Simulation summary

r²SCAN run on LaAu2GeSi (I4mm) finished: reflectivity at 450 nm = 53 %, reflectivity at 550 nm = 54 %, reflectivity at 633 nm = 51 %, reflectivity at 650 nm = 51 %